Calculated properties

At the HSE06 ΔSCF on r2SCAN geometries level, a B–Be defect pair (B_Si–Be_Si) in 4H-silicon carbide (4H polytype, charge -1, on the Si site with 4 C at 1.89 to 1.90 Å, atom: B with 4 C at 1.61 to 1.96 Å, part of the defect) (remark: such values missed their lab check, which had only other elements) shows a B 1s BE shift referenced to the boron-on-silicon defect with charge -1 of 0.19 eV.
At the r2SCAN ΔSCF on r2SCAN+rVV10 geometries level, a B atom (in BCl2; bonded to 2 Cl, and to 3 W of the surface) of the adsorbed product of the step BCl3 → BCl2* + Cl* on uncovered (110) face of tungsten (coverage 0.88 per nm²) (remark: not checked against measurements; the product may have lower forms) shows a shift in B 1s core ionisation energy (binding energy plus adsorbate-free surface work function) relative to boron attached to 3 Cl in BCl3 gas of -5.40 eV, a B 1s binding-energy shift excluding final-state relaxation, with the pre-adsorption surface work function added (reference: B bonded to 3 Cl in gas-phase BCl3) of -1.77 eV and a final-state (FS) term of the B 1s CLS (ref. B bound to 3 Cl in BCl3 gas, adsorbate-free surface WF added) of -3.63 eV.
According to HSE06 ΔSCF on r2SCAN geometries, a B–Zn defect pair (B_Ga–Zn_Ga) in ZB gallium(III) arsenide (charge -1, atom: B with 4 As at 2.15 to 2.18 Å, part of the defect) (remark: such values missed their lab check, which had only other elements; one k-point can split like atoms by about 0.3 eV) has a B 1s BE shift referenced to the boron-on-gallium defect with charge 0 of -0.30 eV.